Formula; Space group; System; Theory; Remark; Result
amorphous indium gallium zinc oxide with an atomic ratio of In:Ga:Zn = 3:1:2; -; 12 Ga atoms, sample 5, generated by quenching, no defect introduced; LAK on r2SCAN geometries; "such values missed their lab check; a learned potential made the glass"; "mean absolute C_Q(⁷¹Ga) (all sites) 17.8 MHz; ⁷¹Ga QCC C_Q (mean magnitude over the 10 atoms with oxygen coordination number 4) 16.2 MHz"
clean monoclinic HfO₂(1̄11) surface; -; "O atom (bonded to 2 H, and to Hf of the surface; donating an H bond to O) of intact adsorbed H2O, surface coverage 0.76 nm⁻²"; HSE06 ΔSCF on r2SCAN+rVV10 geometries; "its lab check passed, but had no case like this; at best metastable, as a reacted form is lower"; "BE(O 1s) relative to E_vac of the surface prior to adsorption (single-line experimental calibration) 538.20 eV; O 1s relative binding energy (substrate line set to zero) 2.71 eV"
a shorted capacitor of polar (Pca21) Hf0.5Zr0.5O2 (001) between Mo(110) electrodes; -; 8 cation planes thick, ordered alloy, bcc Mo strained to fit the film, single domain, polarization counted from cubic fluorite, with Si in place of all the outermost cations at its top interface, polarized toward the top interface; r2SCAN+rVV10; not checked against measurements; average out-of-plane polar displacement of cations relative to anions in the bulk 0.29 angstrom
low-density amorphous structure of InGaZnO₄ at 4.75 grams per cubic centimetre; -; "Zn atom (with a share of the trapped electrons; neighbours O at 1.96, 1.98 and 2.12 Å; nearest metal In at 2.58 Å; 1.74 Å from the defect) at an O vacancy (charge 0; the missing O was bonded to 1 In, 1 Ga and 1 Zn; nearest metals In at 1.5 Å, Zn at 1.7 Å, Ga at 2.7 Å, Zn at 2.9 Å and Zn at 3.5 Å)"; LAK ΔSCF on r2SCAN geometries; "not checked against measurements; a learned potential made the glass; includes a lasting rearrangement of the glass"; EB(Zn 2p) − ⟨EB(Zn 2p, defect-free film)⟩ -0.78 eV
SiF(a) + H(a) → HF(a) + Si(a) on W(110); -; -; harmonic transition-state theory on r2SCAN+rVV10//rev-vdW-DF2; "the same calculation in rev-vdW-DF2 missed its lab check on barriers; a lower path, on which other bonds change too, may exist"; "log10 of the site-normalized forward rate constant in s⁻¹ at unit coverages, 200 °C -16.2; log10 of the site-normalized forward rate constant in s⁻¹ at unit coverages, 300 °C -10.9; log10 of the site-normalized forward rate constant in s⁻¹ at unit coverages, 400 °C -7.3; log₁₀(k_−1/s⁻¹), reverse step, per site with θ = 1 for each reacting adsorbate, T = 300 °C 6.7"
two-atom system of uncharged Na and Br in free space; -; pair energy minus the sum of the isolated-atom energies, lowest state found; scalar-relativistic PBE0; not checked against measurements; "interatomic potential at 1.1 Å 43.72 eV; interatomic potential at 1.2 Å 30.07 eV; interatomic potential at 1.3 Å 20.73 eV; interatomic potential at 1.4 Å 13.92 eV; interatomic potential at 1.5 Å 8.805 eV; interatomic potential at 1.6 Å 4.980 eV"
the second transition state in the aqueous cleavage of the Si-O bond of Si(OSiH3)F2-OSiH3 (a cluster model of SiO2) by H3PO4; -; "3 further explicit waters, etchant at 1 mol/L, associative path; at this point: 2 H transfers"; ωB97M-V/SMD//B3LYP-D4; -; "Si–O(leaving group) Wiberg bond index 0.48; intrinsic atomic orbital partial charge on the central silicon atom 1.97 e; IAO atomic charge on the departing O atom -0.91 e"
zincite (ZnO); -; O vacancy (VO), charge 0, atom: Zn with 3 O at 2.00 Å, 1.7 Å from the defect; HSE06 ΔSCF on r2SCAN geometries; such values missed their lab check, which had only other elements; binding-energy shift of the Zn 2p photoemission peak from its position in the defect-free material 0.41 eV
α-Al₂O₃; R3̄c; H–F defect pair (Hᵢ–F_O), charge state 0; DFT-r2SCAN; -; "Bader atomic charge at a single O site (distance to defect centre: 2.7 Å) -1.66 e; Bader atomic charge at a single O site (distance to defect centre: 2.8 Å) -1.67 e; average net Bader charge of 3 oxygen atoms at a distance of 2.9 Å from the defect centre -1.67 e; Bader atomic charge at a single O site (distance to defect centre: 3.0 Å) -1.67 e; Bader atomic charge at a single Al site (distance to defect centre: 3.3 Å) 2.51 e; Bader atomic charge at a single Al site (distance to defect centre: 4.3 Å) 2.51 e"
InGaZnO₄ (space group R3m) doped with 1.4×10²¹ cm⁻³ Ge on 11.1% of the Zn sites; -; crystal with separate Ga and Zn layers, neutral dopants in a periodic supercell, undoped r2SCAN lattice parameters, without SOC; TASK on r2SCAN geometries; not checked against measurements; Fermi level relative to the conduction band minimum of the undoped host at the same electron concentration with a jellium background 1.814 eV
dissociation of adsorbed SiCl₂CH₃ into adsorbed SiClCH₃ and Cl on the Ni/Si-terminated NiSi(111) surface; -; -; RPBE//rev-vdW-DF2; not checked against measurements; ΔE_rxn (species adsorbed separately) -0.49 eV
two-atom system of uncharged He and Cs in free space; -; pair energy minus the sum of the isolated-atom energies, lowest state found; scalar-relativistic Hartree-Fock; not checked against measurements; "interatomic potential at 1.4 Å 10.15 eV; interatomic potential at 1.5 Å 7.533 eV; interatomic potential at 1.6 Å 5.562 eV; interatomic potential at 1.8 Å 2.988 eV; interatomic potential at 2 Å 1.591 eV; interatomic potential at 2.2 Å 0.857 eV"
gaseous Ge(vinyl)3; -; name: trivinylgermanium; ωB97M-V//ωB97X-D3(BJ); not checked against measurements; "vertical ionization potential 6.83 eV; adiabatic IE 6.07 eV; EA_v 0.91 eV; adiabatic EA 1.66 eV; anion VDE 2.21 eV"
amorphous Ta2O5 with 4.7 OH per nm²; -; "reaction O-H* + MoO2Cl2 → O-MoOCl2(OH)* at a full inhibitor layer of butylphosphonic acid (bound by BuPO3H2 + OH* → PC4H10O3* + H2O; 4.7 per nm²), less one molecule per cell,, 1.27 nm² cell"; ωB97M-V//r2SCAN+rVV10; "not checked against measurements; a surface atom is drawn up, over an unknown barrier; one patch of a glass that a learned potential made; the reference layer relaxed to a lower form; the slab has a lower form"; energy of the adsorbed products relative to the separated reactants 0.12 eV
H-covered Si(110); -; "reaction GeCl4(g) + H* → GeCl3* + HCl(g) (exchange with a surface group; the two bonds swap partners) at a surface Si atom, 1.25 nm² cell"; transition-state theory on rev-vdW-DF2//r2SCAN+rVV10; not checked against measurements; "log10(r/s⁻¹) per free site from the gas at 1 Torr and 400 °C -11.2; log10(r/s⁻¹) per free site from the gas at 1 Torr and 600 °C -8.0; log10(r/s⁻¹) per free site from the gas at 1 Torr and 800 °C -5.9; log10(r/s⁻¹) per free site from the gas at 1 Torr and 1000 °C -4.5; common logarithm of the rate coefficient in s⁻¹ for reaction from the adsorbed state at T = 400 °C -2.4; common logarithm of the rate coefficient in s⁻¹ for reaction from the adsorbed state at T = 600 °C 1.2"
β-Si3N4(0001) with 6.0 NH2 and 6.0 NH per nm²; -; "N atom (in C7H14HfN3; bonded to 2 H, N and Hf; donating an H bond to N) of the adsorbed product of the step N-Hf(C5H5)(NMe2)2* + N2H4 → N-Hf(C5H5)(NMe2)(NHNH2)* + HNMe2 (earlier: HfCp(NMe2)3 binds at N-H and loses NMe2 as HNMe2), coverage 0.67 per nm²"; r2SCAN on r2SCAN+rVV10 geometries; the product may have lower forms; "ground-state partial charge on N from Bader analysis -0.90 e; Bader charge of N with the core hole (hole charge included) -1.00 e; adsorbate's uptake of Bader electrons in response to core ionisation (overstates the charge transfer) 0.15"
RhAl-on-RhAl(110) ALD (thermal, Al/Rh-terminated starting surface, Rh(CH₂CHCH₂)(CO)₂ → Al(N(CH₃)₂)3 → H₂); -; doses: 10 Pa for 2 s then 100 Pa for 10 s then 100 Pa for 10 s, with 5 s purges; a mean-field microkinetic model on r2SCAN+rVV10//rev-vdW-DF2 (worse than guessing on published processes); "this model missed its lab check; the model has no sink for the precursor's carbon, so any that stays limits growth; self-limited growth, off the film's composition"; "net Al growth per cycle at 300 °C 1.7 atoms/nm²; net Rh growth per cycle at 300 °C 8.7 atoms/nm²"
single F-for-O substitution in an amorphous oxide with cation composition In:Ga:Zn = 2:1:2; -; at the oxygen site bound to gallium at 1.82 and 1.85 Å and to zinc at 1.98 Å before defect formation; DFT-HSE06; "a learned potential made the glass; not checked against measurements; one site in one model"; "V_O filling energy per ½F₂ (charge 0 vacant, +1 occupied, εF at the CBM, negative if energy is released) -4.61 eV; V_O filling energy per ½F₂ (charge +2 vacant, +1 occupied, εF at the CBM, negative if energy is released) -4.06 eV"
amorphous indium gallium zinc oxide with an atomic ratio of In:Ga:Zn = 1:3:6; -; sample 3, generated by quenching, no defect introduced; LAK ΔSCF on r2SCAN geometries; "such values missed their lab check; a learned potential made the glass"; "offset of the average oxygen 1s minus indium 3d binding-energy difference from the crystalline In₂O₃ value 0.25 eV; Δ(ΔBE) vs. crystalline β-Ga₂O₃ (mean O 1s BE minus mean Ga 2p BE) -0.22 eV; offset of the average oxygen 1s minus zinc 2p binding-energy difference from the crystalline ZnO value -0.23 eV"
a-GaZnO (Ga:Zn = 2:1); -; "O atom (neighbours Ga at 1.80 Å (which has 4 O), Zn at 1.89 Å (4 O), Zn at 1.93 Å (4 O); 3.23 Å from the defect) at interstitial H (charge -1; as H on metal; nearest metals Ga at 1.6 Å, Ga at 2.1 Å, Ga at 2.9 Å, Zn at 3.1 Å and Zn at 3.2 Å)"; r2SCAN ΔSCF; "not checked against measurements; a learned potential made the glass; usually not the lowest form at this charge; includes a lasting rearrangement of the glass; without the cell's charged background, about 0.2 eV higher per unit of positive charge"; EB(O 1s) − ⟨EB(O 1s, defect-free film)⟩ -0.85 eV
δ-ZnCl2(100); -; reaction Zn* + CH3CN(g) → Zn(CH3CN)* at a top Zn atom (originally bonded to 4 Cl), 1.82 nm² cell; ωB97M-V//r2SCAN+rVV10; not checked against measurements; reaction energy of the ligand's uptake -0.48 eV
aqueous half-reaction [MoCl(OH)4(H2O)]⁻ + H⁺ + e⁻ ⇌ [MoCl(OH)3(H2O)2]⁻; -; -; ωB97M-V/SMD//B3LYP-D4 with no outer waters; "this method missed its lab check; the method's mean absolute error on like measurements is 0.49 V; a structure keeps a stray imaginary mode"; standard reduction potential vs. SHE -0.43 V
decomposition of adsorbed Mo(N(CH₃)₂)(NH) to adsorbed Mo(NH) and N(CH₃)₂ on the (001) surface of β-Mo₂N terminated by molybdenum and nitrogen; -; -; harmonic transition-state theory on rev-vdW-DF2; this method missed its lab check on barriers; "200 °C forward rate constant, log10(k/s⁻¹) -4.6; 300 °C forward rate constant, log10(k/s⁻¹) -1.6; 400 °C forward rate constant, log10(k/s⁻¹) 0.6"
Si DB backed by three C atoms near the interface of SiO₂ with the polar faces of 4H-SiC, interface model 2; -; 0.7 Å into the 4H-SiC from interface 1, the Si face, (0001), of 4H-SiC against SiO2, total charge 0, reaction: Si• + H2 → Si-H + H; DFT-HSE06; "one path at one site in one model; this method missed its lab check"; "initial-state energy, EIS, with the lone neutral dangling bond and H₂ in the gas phase as the energy zero 0.55 eV; ΔETS vs. DB⁰ + H₂(g) 1.16 eV; relative energy of the final state (zero: separated neutral dangling bond and H₂ gas molecule) 1.12 eV; reaction energy from isolated reactants to isolated products 0.79 eV"
gaseous Ir(py); -; name: (pyridine)iridium; ωB97M-V//ωB97X-D3(BJ); "not checked against measurements; a ground state's spin is unsure"; adiabatic electron affinity EA_ad (anion fragments into a weakly bound complex) 0.51 eV
rutile TiO2; -; (110) film at -2% biaxial strain, space group Imma, the ideal rutile cell's axes a ≤ b, single domain at 0 K and fixed strain; DFT-PBEsol; "the same calculation in r2SCAN+rVV10 missed its lab check; undoped rutile TiO2 comes out much too soft"; "lowest principal static dielectric constant 64.2; middle eigenvalue of the static dielectric tensor 102; largest principal zero-frequency dielectric constant 163"
asymmetric Σ17 GB (1 5̄ 5)∥(7̄ 1̄ 1) in bcc Mo, θ = 61.9°, with C on an interstitial site; -; rank 34 among 64 sites, lowest MLIP energy first, solute density 0.71 nm⁻²; PBEsol + Landauer transport; "the same calculation in r2SCAN missed its lab check on pure metals' clean boundaries; may depend on the cell's size"; "change in specific resistance relative to the clean grain boundary -0.018 fΩ m²; specific resistance 0.881 fΩ m²; average reflection probability R for electrons incident from the (1 5̄ 5) grain 51.1 %; average reflection probability R for electrons incident from the (7̄ 1̄ 1) grain 53.5 %; area-normalised Landauer conductance, G/A 0.5936 ×10¹⁵ S/m²"
dissociation of adsorbed SiBr₃N(CH₃)₂ into SiBr₂N(CH₃)₂* and Br* on Si-terminated NbSi₂(101̄2); -; -; RPBE//rev-vdW-DF2; -; ETS − E(gas-phase reactant) 1.00 eV
cyclo[C(CH(CH₃)₂)CH₂CH₂CH(CH₃)CH₂CH₂]* → cyclo[C(CH(CH₃)₂)CH₂CH₂CH(CH₃)CH₂CH]* + H* on Ru(0001); -; -; optB88-vdW//rev-vdW-DF2; the same calculation in rev-vdW-DF2 missed its lab check; energy barrier for the surface reaction from the adsorbed initial state 0.54 eV
the aqueous reaction Si(OH)2(NH2)(OSiH3) + H2O → Si(OH)3(NH2) + SiH3(OH); -; undissociated molecules at 1 mol/L in pure water, no explicit solvent; r2SCAN-D4/SMD//B3LYP-D4; checked against only a few measurements; ΔG of reaction (25 °C) 4.6 kJ mol⁻¹
gaseous CHF=CF⁻; -; singlet, anion of: 1,2-difluorovinyl radical; ωB97X-D3(BJ); -; "energy of zero-point vibrations 0.622 eV; lowest harmonic vibrational frequency 241 cm⁻¹; highest harmonic frequency ω_max 3211 cm⁻¹"
IrAl; Pm-3m; N trapped at a vacancy of Ir, N next to 4 Al and 1 Ir; DFT-r2SCAN; "the real crystal is probably full of vacancies, unlike this ideal one; rough, from a coarse k-mesh"; relaxation volume -1.9 Å³